Computed values

[PBEsol] Ni5AgIn9 (space group P31m), +1% biaxial strain in the (0001) plane: atomic volume = 18 Å³/atom
[PBEsol] Sr2PtAl (space group No. 160): ΔHf = -0.6 eV per atom
[BEEF-vdW] MnS6F2 (space group No. 12), AFM, alternating (110) planes (remark: doubtful: it includes the strain energy of another functional's geometry): energy relative to the FM-initialized state = 12.92 meV per Mn atom
[MACE-MPA-0 (machine-learned potential)] CSi3 (space group No. 115) (remark: doubtful: it relaxed to a cell whose proportions differ from the given one's by over 8%): Voigt–Reuss–Hill shear modulus = 48.40 GPa, polycrystalline Young's modulus (Hill) = 126.7 GPa, C11 = 167.6 GPa, C12 = 61.12 GPa, C13 = 91.29 GPa, C33 = 177.2 GPa
[WC] Ga3B3P2Sb4 (space group No. 8) (remark: doubtful: it includes the strain energy of another functional's geometry): ΔHf = 0.1 eV per atom
[HSE06] Hf2Zr2Pt3Au (space group No. 38) (remark: doubtful: it includes the strain energy of another functional's geometry): E − E(I4mm ordering) = -11.53 meV per atom
[PBEsol] ordered LaAu2ZnAl0.5Ga0.5 (space group No. 21): atomic volume = 20 Å³/atom
[r²SCAN] Ag6O2ClBr (space group Cmmm) (remark: doubtful): Voigt–Reuss–Hill shear modulus = 4.80 GPa, polycrystalline Young's modulus (Hill) = 14.09 GPa, Poisson's ratio (Voigt–Reuss–Hill average) = 0.469, speed of sound (longitudinal, polycrystalline) = 3.346 km/s, polycrystalline transverse sound velocity = 0.814 km/s, elastic Debye temperature θD = 105.2 K